DFT results

formula & symmetry & case & functional & remark & result \\
\hline
Ag & Fm-3m & Si migration by the vacancy mechanism, on Ag's site, paired with a vacancy of Ag & DFT (r2SCAN) & this method missed its lab check on differences between solutes & activation energy of diffusion with equilibrium vacancies 1.16 eV; extrinsic diffusion activation energy (fixed vacancy concentration) 0.32 eV \\
molybdenum & #229 & vacancy-mediated migration of scandium, on Mo's site, paired with a vacancy of Mo & DFT (r2SCAN) & this method missed its lab check on differences between solutes & activation energy of diffusion with equilibrium vacancies 4.42 eV; extrinsic diffusion activation energy (fixed vacancy concentration) 1.31 eV \\
cobalt disilicide & #225 & vacancy-mediated migration of yttrium, on Co's site, paired with a vacancy of Co, rich limits set by the pure elements or spontaneous vacancies, ignoring other compounds & optB86b-vdW on r2SCAN geometries & the same calculation in r2SCAN missed its lab check; diffusion in real samples may be far faster & diffusion activation energy at the equilibrium vacancy concentration under Co-rich conditions 3.13 eV; diffusion activation energy at the equilibrium vacancy concentration under Si-rich conditions 1.79 eV \\
titanium diboride & #191 & vacancy-mediated migration of tantalum, on Ti's site, paired with a vacancy of Ti, rich limits set by the pure elements or spontaneous vacancies, ignoring other compounds & RPBE on r2SCAN geometries & the same calculation in r2SCAN missed its lab check; may not be converged with the cell's size; diffusion in real samples may be far faster & diffusion activation energy at the equilibrium vacancy concentration under Ti-rich conditions 11.99 eV; diffusion activation energy at the equilibrium vacancy concentration under B-rich conditions 8.88 eV \\